At the vdW-DF level, Br_O in layered lithium niobite (substitution level 1/16) (remark: doubtful: it includes the strain energy of another functional's geometry) shows a ΔE_sub of 5.85 eV.
At the DFT (PBEsol) level, S substituting for Si in Mg2Si (Fm-3m) (1 in 16) (remark: doubtful) shows a ΔE_sub of -1.30 eV.
At the HSE06 hybrid DFT level, Bi substituting for Al (next to 3 C) in Al6C3N2 (R-3m) (1 in 18) (remark: doubtful: it includes the strain energy of another functional's geometry) shows a ΔE_sub of 7.32 eV.
According to HSE06 hybrid DFT, Lu_Ca in calcium stannate (R-3) (substitution level 1/8) (remark: doubtful: it includes the strain energy of another functional's geometry) has a ΔE_sub of 0.47 eV.
At the BLYP level, Sn_Sb in LiCu2SbSe4 (I-42m) (substitution level 1/4) (remark: doubtful: it includes the strain energy of another functional's geometry) shows a ΔE_sub of -0.69 eV.
At the vdW-DF2 level, In_Sn in D019 Ti3Sn (substitution level 1/6) shows a ΔE_sub of 0.42 eV.
According to PET-OMAD-S (machine-learned potential), Al_Mg in CaMg4Pd2 (P4_2/mnm) (substitution level 1/16) has a ΔE_sub of -0.42 eV.
According to r²SCAN+rVV10, Ag substituting for Al (site 1 of 3) in TiAl2 (Cmmm) (1 in 24) (remark: doubtful: it includes the strain energy of another functional's geometry) has a ΔE_sub of 0.70 eV.
At the r²SCAN+SOC level, Bi_Se (site 1 of 2) in SnGe4Se2Te3 (R3m) (substitution level 1/8) (remark: doubtful: it includes the strain energy of another functional's geometry) shows a ΔE_sub of 1.09 eV.
At the HSE06 hybrid DFT level, As_N (next to 4 Ga) in Ga4AlN5 (Imm2) (substitution level 1/25) (remark: doubtful: it includes the strain energy of another functional's geometry) shows a ΔE_sub of 3.14 eV.
According to DFT (PBEsol), Hf_Ir in Mo3Ir (Pm-3n) (substitution level 1/8) has a ΔE_sub of 0.65 eV.
At the r2SCAN meta-GGA level, Re_Ni in wolframite-type nickel molybdate (substitution level 1/4) (remark: not the ground state; doubtful) shows a ΔE_sub of 1.06 eV.
At the HSE06 hybrid DFT level, Au substituting for Pd in RhPd3As8 (R-3) (1 in 6) shows a ΔE_sub of 0.96 eV.
According to r²SCAN+D3(BJ), I_S (site 1 of 3) in orthorhombic copper zinc germanium sulfide (substitution level 1/16) (remark: doubtful: it includes the strain energy of another functional's geometry) has a ΔE_sub of 1.94 eV.
At the PET-OMat-S (machine-learned potential) level, P substituting for Se (site 2 of 4) in In5Ga3Te4Se4 (P3m1) (1 in 12) (remark: doubtful: it includes the strain energy of another functional's geometry) shows a ΔE_sub of 1.28 eV.
At the HSE06 hybrid DFT level, Te_Sb (site 1 of 3) in In8P5Sb3 (Pm) (substitution level 1/6) (remark: doubtful: it includes the strain energy of another functional's geometry) shows a ΔE_sub of 0.08 eV.